Calculated properties

DFT-PBEsol run on ruthenium metal in P6₃/mmc, adsorbed atomic H on the (0001) surface, unreconstructed vicinal (011̄9) surface, close-packed B steps (triangular microfacet) alternating with A steps, mean terrace width 10.5 Å, H adsorbed in an hcp hollow site at the terrace center, bound to 3 terrace Ru atoms, one H per 8.1 Å of step length (remark: not checked against measurements) finished: energy relative to its best terrace site = 0.08 eV
RPBE on rescaled PBEsol geometries run on Cu in Fm-3m, adsorbed atomic F on the (100) surface, unreconstructed, with the step along [011], on the vicinal (9 -1 1) surface with terraces 11.4 Å wide, one F per 7.6 Å of step, with F at the step, bonded to 2 Cu of the step's edge (remark: not checked against measurements) finished: energy relative to its best terrace site = -0.29 eV